Calculated properties

Within DFT (r2SCAN), the 119Sn Mössbauer spectrum of Cs2KSnF8 in P2/m is found to have a tin isomer shift referenced to SnO$_{2}$ or CaSnO$_{3}$ of -0.25 mm/s, a QS(Sn) of -0.55 mm/s, a main component V$_{zz}$ of the EFG tensor at Sn of 6.24 ×10²¹ V/m² and a (V$_{xx}$ − V$_{yy}$)/V$_{zz}$ at the Sn site of 0.64.